Computed values

According to GGA-PBEsol, LiAgPbMnCl6 (space group R3) has a hole effective mass (harmonic mean over directions) of 0.956 m₀, a Voigt–Reuss–Hill shear modulus of 10.13 GPa, a VRH Young's modulus of 27.18 GPa, an ω_max(Γ) of the simulation cell of 246.2 cm-1, a maximum atom-resolved spin moment of 4.414 Bohr magnetons and an enthalpy of mixing ΔH_mix from the R-3 end members Ag2PbMnCl6 and Li2PbMnCl6 of 1.561 meV atom⁻¹.
At the r2SCAN+SOC level, SnSi2Ge6C (space group Cm, No. 8) (remark: doubtful: it includes the strain energy of another functional's geometry) shows an enthalpy of formation of 0.24 eV/atom.
According to r²SCAN, In5Al3P2As6 (space group Cm, No. 8) has a unit-cell edge length a of 27.33 Å, a b-axis lattice constant of 4.161 Å and a lattice parameter c of 7.212 Å.
At the LAK level, the point defect V_{Sn}^0 (next to 3 Si and 1 Sn) in Si7Ge4Sn3 (space group Cm, No. 8) (42-atom cell, chemical potentials of the pure elements) (remark: doubtful: it includes the strain energy of another functional's geometry) shows a defect formation enthalpy ΔHf of 2.67 eV.